Task: estimate the HSE12s+SOC result for a (101)-oriented slab of Mg₃RhAg₂ (about 9 Å thick (on the ordered crystal's own axes)).
Answer: calculated band gap 0.00 eV